Calculated properties

Formula; Symmetry; Case; Theory; Remark; Result
Sc2HfP2(100) surface; P4/mbm, No. 127; 13.8-Å-thick slab; r2SCAN; -; DOS near EF (about ±0.2 eV) 0.800 states/eV per atom
Ca5Mg4Y(110) surface; P4/mmm, No. 123; 8.2-Å-thick slab; LDA; doubtful; DOS near EF (about ±0.2 eV) 1.057 states/eV per atom
LaPt2ZnSi; P4/nmm; (100) surface, 6.3 Å film; vdW-DF2; -; DOS near EF (about ±0.2 eV) 0.518 states/eV per atom
Ti2NbIn(110) surface; P4/mmm, No. 123; 9.4-Å-thick slab; HSE06; -; DOS near EF (about ±0.2 eV) 0.950 states/eV per atom
LaCrAs2; R-3m; (11-20) surface, 6.0 Å film; GAM; -; "DOS near EF (about ±0.2 eV) 0.707 states/eV per atom; spin polarisation in the vicinity of the Fermi level 52.85 %; largest local magnetic moment (spin contribution) 3.632 μB"
CoNiSn4; R-3m; (11-20) surface, 6.5 Å film; r²SCAN+rVV10; doubtful; DOS near EF (about ±0.2 eV) 0.689 states/eV per atom
Ti4Al3; -; (0001) film, about 11 Å thick, with In for the outermost Al; PBEsol; -; "DOS near EF (about ±0.2 eV) 1.057 states/eV per atom; spin polarisation in the vicinity of the Fermi level 2.21 %; largest local magnetic moment (spin contribution) 0.326 μB"
Ir2Ni(001) surface; I4/mmm, No. 139; 16.2-Å-thick slab; vdW-DF3-opt1; -; DOS near EF (about ±0.2 eV) 1.471 states/eV per atom
Cr2TaNbC4(11-20) surface; R-3m, No. 166; 7.7-Å-thick slab; HSE06; -; "DOS near EF (about ±0.2 eV) 0.263 states/eV per atom; spin polarisation in the vicinity of the Fermi level 29.91 %; largest local magnetic moment (spin contribution) 2.671 μB"
LaCuIn(10-10) surface; P-62m, No. 189; 19.3-Å-thick slab; PBEsol; -; DOS near EF (about ±0.2 eV) 0.754 states/eV per atom
Zr2NbAu(110) surface; P4/mmm, No. 123; 7.3-Å-thick slab; HSE06; -; DOS near EF (about ±0.2 eV) 0.949 states/eV per atom
La2O(110) surface; P4/mmm, No. 123; 12.8-Å-thick slab; HISS; -; DOS near EF (about ±0.2 eV) 0.686 states/eV per atom
Ba4MgIn; P4/mmm, No. 123; -; EV93; doubtful; DOS near EF (about ±0.2 eV) 0.846 states/eV per atom
TaH2(111) surface; Fm-3m, No. 225; 10.4-Å-thick slab; LDA; -; DOS near EF (about ±0.2 eV) 0.443 states/eV per atom
MnFeAl(100) surface; P4/nmm, No. 129; 4.2-Å-thick slab; PBEsol; -; "DOS near EF (about ±0.2 eV) 0.939 states/eV per atom; spin polarisation in the vicinity of the Fermi level -1.88 %; largest local magnetic moment (spin contribution) 3.223 μB"
Hf2MoRu; P4/mmm, No. 123; -; PBEsol; -; "DOS near EF (about ±0.2 eV) 0.753 states/eV per atom; mean magnitude of the group velocity on the Fermi surface 5.540 10⁵ m/s; G_Hill 83.42 GPa; E_VRH 218.8 GPa; elastic tensor component C11 312.3 GPa; elastic tensor component C12 149.6 GPa"
VPt4; I4/m; (110) surface, 4.3 Å film; AM05; -; DOS near EF (about ±0.2 eV) 1.603 states/eV per atom
Y6SbTe3S2(010) surface; C2/m, No. 12; 6.2-Å-thick slab; r2SCAN; -; DOS near EF (about ±0.2 eV) 0.607 states/eV per atom
C14 TiCr2; P63/mmc; (10-10) surface, 8.4 Å film; HSE06; -; DOS near EF (about ±0.2 eV) 0.703 states/eV per atom
CaZn3Al(100) surface; I4mm, No. 107; 4.2-Å-thick slab; HSE06; -; DOS near EF (about ±0.2 eV) 0.443 states/eV per atom
Ta5W4Zn(101) surface; P4/mmm, No. 123; 9.5-Å-thick slab; PBEsol; -; DOS near EF (about ±0.2 eV) 0.712 states/eV per atom
Ti3FeN; Cmcm, No. 63; -; optPBE-vdW; -; DOS near EF (about ±0.2 eV) 0.764 states/eV per atom
HfNb2Sn(010) surface; P21/m, No. 11; 3.6-Å-thick slab; r2SCAN; -; DOS near EF (about ±0.2 eV) 0.972 states/eV per atom
MgZrRh; P4/nmm; (100) surface, 16.2 Å film; HSE12s; -; DOS near EF (about ±0.2 eV) 0.487 states/eV per atom
TaRh(001) surface; P4/nmm, No. 129; 11.9-Å-thick slab; PBEsol; -; DOS near EF (about ±0.2 eV) 1.079 states/eV per atom
Ni6In2SnSb(11-20) surface; P-6m2, No. 187; 8.3-Å-thick slab; r2SCAN; -; DOS near EF (about ±0.2 eV) 0.640 states/eV per atom
V8W(100) surface; I4/mmm, No. 139; 8.9-Å-thick slab; HSE06; -; DOS near EF (about ±0.2 eV) 0.761 states/eV per atom
LaPtAuAl2; -; film with its surfaces parallel to the (100) planes, ~9 Å thick, indexed on the ordered crystal's axes; HSEsol; -; DOS near EF (about ±0.2 eV) 0.474 states/eV per atom
ZrMoS2Te2; Cm; -; rVV10; -; "DOS near EF (about ±0.2 eV) 0.757 states/eV per atom; G_Hill 17.79 GPa; E_VRH 46.59 GPa; Poisson's ratio from the Hill-averaged bulk and shear moduli 0.310"
Ag5Al3; R3m, No. 160; -; PBEsol; -; DOS near EF (about ±0.2 eV) 0.275 states/eV per atom
Ca8Mg2Rh; -; film with its surfaces parallel to the (001) planes, ca. 13 Å thick, in the ordered crystal's own setting, outermost Ca sites occupied by Ba; PBEsol; -; DOS near EF (about ±0.2 eV) 1.044 states/eV per atom
Hf2RhAu3(110) surface; P4mm, No. 99; 9.8-Å-thick slab; TM; -; DOS near EF (about ±0.2 eV) 0.475 states/eV per atom